Task: estimate the r2SCAN on HSE06 geometries result for a pair made of a carbon substitutional on phosphorus and a phosphorus vacancy in zinc-blende indium phosphide (space group F-43m, #216) (charge +1, spin 1/2, about Cs symmetry, nucleus: P with 4 In at 2.54 to 2.59 Å, 2.54 Å from the atom with the most spin, mean of 2 alike) (remark: this charge is never the stable one; the isotropic part lacks core polarization).
Answer: isotropic ³¹P hyperfine coupling a 28.6 MHz and axial ³¹P hyperfine coupling b (A∥ = a + 2b) 9.16 MHz

Task: estimate the DD-PBE0 on HSE06 geometries result for a pair made of a nitrogen substitutional on phosphorus and a gallium vacancy in zinc-blende gallium phosphide (space group F-43m, #216) (charge -2, spin 1/2, about C1 symmetry, nucleus: P with 3 Ga at 2.34 to 2.37 Å, with the most spin) (remark: the isotropic part lacks core polarization).
Answer: isotropic ³¹P hyperfine coupling a 470 MHz and axial ³¹P hyperfine coupling b (A∥ = a + 2b) 124 MHz